monoclinic SnIr<sub>2</sub>Te<sub>2</sub>Se(001) surface (P2<sub>1</sub>) | r2SCAN meta-GGA | r2SCAN molecular adsorption energy of CH<sub>4</sub>: -0.09 eV
ThRh2Ge2 (I4/mmm), (103) surface | r2SCAN meta-GGA | r2SCAN molecular adsorption energy of CH<sub>4</sub>: -0.19 eV
tetragonal ScVGe(001) surface (P4/nmm) | r2SCAN meta-GGA | r2SCAN molecular adsorption energy of CH<sub>4</sub>: -0.14 eV
cubic Cu<sub>4</sub>Si(110) surface (P2<sub>1</sub>3) | r2SCAN meta-GGA | r2SCAN molecular adsorption energy of CH<sub>4</sub>: -0.07 eV
cubic BaPtGe(210) surface (P2<sub>1</sub>3) | r2SCAN meta-GGA | r2SCAN molecular adsorption energy of CH<sub>4</sub>: -0.16 eV
Hf2Rh2SnTe (P-4m2), (112) surface | r2SCAN meta-GGA | r2SCAN molecular adsorption energy of CH<sub>4</sub>: -0.31 eV
orthorhombic TbNiGe(101) surface (Pnma) | r2SCAN meta-GGA | r2SCAN molecular adsorption energy of CH<sub>4</sub>: -0.25 eV
Th2Ni2In (Cmmm), (010) surface | r2SCAN meta-GGA | r2SCAN molecular adsorption energy of CH<sub>4</sub>: -0.14 eV
hexagonal TaWSi(0001) surface (P-62m) | r2SCAN meta-GGA | r2SCAN molecular adsorption energy of CH<sub>4</sub>: -0.25 eV
orthorhombic Y<sub>5</sub>Rh<sub>2</sub>Pt<sub>2</sub>(010) surface (Pnma) | r2SCAN meta-GGA | r2SCAN molecular adsorption energy of CH<sub>4</sub>: -0.11 eV
cubic Ca<sub>3</sub>Ni<sub>3</sub>Bi<sub>4</sub>(110) surface (I-43d) | r2SCAN meta-GGA | r2SCAN molecular adsorption energy of CH<sub>4</sub>: -0.22 eV
hexagonal Y<sub>2</sub>Th<sub>3</sub>Sn<sub>3</sub>(0001) surface (P6<sub>3</sub>/mcm) | r2SCAN meta-GGA | r2SCAN molecular adsorption energy of CH<sub>4</sub>: -0.31 eV
cubic Li<sub>10</sub>RhIrPd<sub>8</sub>In<sub>12</sub>(110) surface (F-43m) | r2SCAN meta-GGA | r2SCAN molecular adsorption energy of CH<sub>4</sub>: -0.14 eV
trigonal strontia (SrO) (P-3m1), (11-222) facet | r2SCAN meta-GGA | r2SCAN molecular adsorption energy of CH<sub>4</sub>: -0.20 eV
cubic Ca<sub>6</sub>TiO<sub>8</sub>(211) surface (Fm-3m) | r2SCAN meta-GGA | r2SCAN molecular adsorption energy of CH<sub>4</sub>: -0.27 eV
monoclinic Na<sub>18</sub>LiMg<sub>17</sub>RhBi<sub>17</sub>(001) surface (Pm) | r2SCAN meta-GGA | r2SCAN molecular adsorption energy of CH<sub>4</sub>: -0.12 eV
NbNi8InGa6 (Pm-3m), (110) surface | r2SCAN meta-GGA | r2SCAN molecular adsorption energy of CH<sub>4</sub>: -0.30 eV
monoclinic CoInTe<sub>2</sub>(201) surface (C2) | r2SCAN meta-GGA | r2SCAN molecular adsorption energy of CH<sub>4</sub>: -0.12 eV
orthorhombic ZnThN<sub>2</sub>(101) surface (Pnma) | r2SCAN meta-GGA | r2SCAN molecular adsorption energy of CH<sub>4</sub>: -0.16 eV
hexagonal Ca<sub>6</sub>IrCu<sub>5</sub>As<sub>6</sub>(11-22) surface (P-62m) | r2SCAN meta-GGA | r2SCAN molecular adsorption energy of CH<sub>4</sub>: -0.16 eV
tetragonal Hf<sub>4</sub>TaC<sub>4</sub>N(001) surface (I4/m) | r2SCAN meta-GGA | r2SCAN molecular adsorption energy of CH<sub>4</sub>: -0.13 eV
cubic Ni<sub>17</sub>B<sub>8</sub>(111) surface (Fm-3m) | r2SCAN meta-GGA | r2SCAN molecular adsorption energy of CH<sub>4</sub>: -0.45 eV
tetragonal HfTi<sub>4</sub>O<sub>10</sub>(100) surface (P-42<sub>1</sub>m) | r2SCAN meta-GGA | r2SCAN molecular adsorption energy of CH<sub>4</sub>: -0.24 eV
ThCr2Si2-type ScCo<sub>2</sub>Si<sub>2</sub>(001) surface | r2SCAN meta-GGA | r2SCAN molecular adsorption energy of CH<sub>4</sub>: -0.12 eV
ThMnSi (P4/nmm), (001) surface | r2SCAN meta-GGA | r2SCAN molecular adsorption energy of CH<sub>4</sub>: -0.11 eV
LuNiGe (Pnma), (101) surface | r2SCAN meta-GGA | r2SCAN molecular adsorption energy of CH<sub>4</sub>: -0.26 eV
FeSi-type ruthenium monosilicide(100) surface (P2<sub>1</sub>3) | r2SCAN meta-GGA | r2SCAN molecular adsorption energy of CH<sub>4</sub>: -0.27 eV
trigonal Cr<sub>3</sub>TiS<sub>6</sub>(0001) surface (P-31c) | r2SCAN meta-GGA | r2SCAN molecular adsorption energy of CH<sub>4</sub>: -0.28 eV
tetragonal Al<sub>2</sub>WO<sub>6</sub>(110) surface (P4<sub>2</sub>/mnm) | r2SCAN meta-GGA | r2SCAN molecular adsorption energy of CH<sub>4</sub>: -0.14 eV
orthorhombic Ac<sub>2</sub>NiN(010) surface (Cmcm) | r2SCAN meta-GGA | r2SCAN molecular adsorption energy of CH<sub>4</sub>: -0.11 eV
orthorhombic Mg<sub>5</sub>N<sub>3</sub>(010) surface (Cmcm) | r2SCAN meta-GGA | r2SCAN molecular adsorption energy of CH<sub>4</sub>: -0.10 eV
orthorhombic TbPtGa(101) surface (Pnma) | r2SCAN meta-GGA | r2SCAN molecular adsorption energy of CH<sub>4</sub>: -0.27 eV